DFT results

| formula | symmetry | method | result |
|---|---|---|---|
| orthorhombic lanthanum rhodium silicide (LaRhSi2) | Cmcm | r2SCAN | Drude plasma frequency 4.6 eV; Fermi velocity vF (rms) 0.59 ×10⁶ m/s; Fermi-level density of states g(EF) summed over spin 0.46 per eV per atom; Eliashberg coupling constant λ 0.70; transport electron-phonon coupling constant 0.71; energy below which phonons contribute 50% of the transport coupling constant λtr 14 meV |
| TaIrGa | P-62m | r2SCAN | ħω_p,a 2.3 eV; ωp (E ∥ c) 4.5 eV |
| tetragonal barium iridium phosphide (BaIr2P2) | I4/mmm | PBEsol+SOC | Drude plasma frequency 4.1 eV; Fermi velocity vF (rms) 0.48 ×10⁶ m/s; Fermi-level density of states g(EF) summed over spin 0.53 per eV per atom; Eliashberg coupling constant λ 0.58; transport electron-phonon coupling constant 0.61; energy below which phonons contribute 50% of the transport coupling constant λtr 12 meV |
| TaNb2Mo3 | P4/mmm | PBEsol+SOC | Drude plasma frequency 7.9 eV; Fermi velocity vF (rms) 0.84 ×10⁶ m/s; logarithmic average phonon frequency ω_log 21 meV; λ-weighted rms phonon frequency √⟨ω²⟩ 23 meV; λ⟨(ħω)²⟩ 140 meV²; λ-weighted median phonon energy 23 meV |
| tetragonal lanthanum nickel platinum silicide (La2NiPt3Si4) | P-4m2 | r2SCAN | Drude plasma frequency 4.3 eV; Fermi velocity vF (rms) 0.46 ×10⁶ m/s; Fermi-level density of states g(EF) summed over spin 0.59 per eV per atom; Eliashberg coupling constant λ 0.90; transport electron-phonon coupling constant 0.99; energy below which phonons contribute 50% of the transport coupling constant λtr 9.4 meV |
| ScIr3B | Pm-3m | r2SCAN | Drude plasma frequency 4.1 eV; Fermi velocity vF (rms) 0.46 ×10⁶ m/s; Fermi-level density of states g(EF) summed over spin 0.41 per eV per atom; Eliashberg coupling constant λ 0.38; transport electron-phonon coupling constant 0.40; energy below which phonons contribute 50% of the transport coupling constant λtr 12 meV |
| tetragonal intermetallic HfPdPtAu | I-4m2 | PBEsol+SOC | Drude plasma frequency 4.6 eV; Fermi velocity vF (rms) 0.67 ×10⁶ m/s; logarithmic average phonon frequency ω_log 14 meV; λ-weighted rms phonon frequency √⟨ω²⟩ 15 meV; λ⟨(ħω)²⟩ 35 meV²; λ-weighted median phonon energy 14 meV |
| tetragonal tantalum cobalt phosphide (Ta4CoP) | P4/mcc | PBEsol+SOC | Drude plasma frequency 1.5 eV; Fermi velocity vF (rms) 0.19 ×10⁶ m/s; Fermi-level density of states g(EF) summed over spin 0.37 per eV per atom; Eliashberg coupling constant λ 0.28; transport electron-phonon coupling constant 0.29; energy below which phonons contribute 50% of the transport coupling constant λtr 15 meV |
| C14 Laves phase ZrRu2 | - | r2SCAN | Drude plasma frequency 2.9 eV; Fermi velocity vF (rms) 0.24 ×10⁶ m/s; Fermi-level density of states g(EF) summed over spin 0.93 per eV per atom; Eliashberg coupling constant λ 0.86; transport electron-phonon coupling constant 0.88; energy below which phonons contribute 50% of the transport coupling constant λtr 16 meV |
| HfTiN2 | P4/mmm | PBEsol+SOC | Drude plasma frequency 7.9 eV; Fermi velocity vF (rms) 0.80 ×10⁶ m/s; logarithmic average phonon frequency ω_log 26 meV; λ-weighted rms phonon frequency √⟨ω²⟩ 35 meV; λ⟨(ħω)²⟩ 1100 meV²; λ-weighted median phonon energy 22 meV |
| hexagonal Ni3Sn | - | PBEsol+SOC | ħω_p,a 3.2 eV; ωp (E ∥ c) 5.1 eV |
| tetragonal barium iridium boride (BaIr2B2) | I4/mmm | PBEsol+SOC | ħω_p,a 3.4 eV; ωp (E ∥ c) 2.7 eV |
| Au4Al | P213 | r2SCAN | Drude plasma frequency 3.7 eV; Fermi velocity vF (rms) 0.52 ×10⁶ m/s; logarithmic average phonon frequency ω_log 7.2 meV; λ-weighted rms phonon frequency √⟨ω²⟩ 12 meV; λ⟨(ħω)²⟩ 93 meV²; λ-weighted median phonon energy 6.3 meV |
| hexagonal copper silicide (Cu5Si) | P-62m | r2SCAN | ħω_p,a 6.8 eV; ωp (E ∥ c) 8.1 eV |
| YRh2GeSi | I4mm | r2SCAN | ħω_p,a 3.5 eV; ωp (E ∥ c) 5.2 eV |
| HP-LaPdSn | - | PBEsol+SOC | Drude plasma frequency 2.1 eV; Fermi velocity vF (rms) 0.38 ×10⁶ m/s; Fermi-level density of states g(EF) summed over spin 0.26 per eV per atom; Eliashberg coupling constant λ 0.16; transport electron-phonon coupling constant 0.17; energy below which phonons contribute 50% of the transport coupling constant λtr 11 meV |
| Hf2RhAu3 | P4mm | PBEsol+SOC | Drude plasma frequency 3.2 eV; Fermi velocity vF (rms) 0.39 ×10⁶ m/s; Fermi-level density of states g(EF) summed over spin 0.46 per eV per atom; Eliashberg coupling constant λ 0.50; transport electron-phonon coupling constant 0.48; energy below which phonons contribute 50% of the transport coupling constant λtr 8.7 meV |
| hexagonal intermetallic Sc3RuPt2Ga3 | P-62m | PBEsol+SOC | Drude plasma frequency 2.7 eV; Fermi velocity vF (rms) 0.27 ×10⁶ m/s; logarithmic average phonon frequency ω_log 14 meV; λ-weighted rms phonon frequency √⟨ω²⟩ 18 meV; λ⟨(ħω)²⟩ 160 meV²; λ-weighted median phonon energy 14 meV |
| MnP-type PdGe | Pnma | r2SCAN | ħω_p,a 5.5 eV; plasma energy ħω_p in the b direction 5.4 eV; ωp (E ∥ c) 4.6 eV |
| cubic intermetallic Cu2MnIn | Fm-3m | PBEsol | spin-resolved plasma frequency (majority channel) 6.0 eV; majority-spin density of states at the Fermi level 0.16 per eV per atom; λep for majority-spin carriers 0.28; λtr (majority spin) 0.33; minority-spin plasma energy 2.9 eV; minority-spin density of states at the Fermi level 0.18 per eV per atom |
| tetragonal lanthanum tantalum nitride (La3Ta2N6) | I4/mmm | PBEsol+SOC | Drude plasma frequency 2.7 eV; Fermi velocity vF (rms) 0.39 ×10⁶ m/s; Fermi-level density of states g(EF) summed over spin 0.26 per eV per atom; Eliashberg coupling constant λ 0.78; transport electron-phonon coupling constant 0.77; energy below which phonons contribute 50% of the transport coupling constant λtr 17 meV |
| orthorhombic calcium nickel silicide (Ca3Ni3Si2) | Pnma | PBEsol | Drude plasma frequency 2.4 eV; Fermi velocity vF (rms) 0.26 ×10⁶ m/s; Fermi-level density of states g(EF) summed over spin 0.63 per eV per atom; Eliashberg coupling constant λ 0.27; transport electron-phonon coupling constant 0.28; energy below which phonons contribute 50% of the transport coupling constant λtr 19 meV |
| monoclinic intermetallic Sr2AgAl3 | Cm | r2SCAN | Drude plasma frequency 3.5 eV; Fermi velocity vF (rms) 0.42 ×10⁶ m/s; logarithmic average phonon frequency ω_log 14 meV; λ-weighted rms phonon frequency √⟨ω²⟩ 18 meV; λ⟨(ħω)²⟩ 180 meV²; λ-weighted median phonon energy 14 meV |
| tetragonal intermetallic Pd3Cu2Ag | P4/mmm | r2SCAN | Drude plasma frequency 6.1 eV; Fermi velocity vF (rms) 0.67 ×10⁶ m/s; Fermi-level density of states g(EF) summed over spin 0.46 per eV per atom; Eliashberg coupling constant λ 0.17; transport electron-phonon coupling constant 0.14; energy below which phonons contribute 50% of the transport coupling constant λtr 13 meV |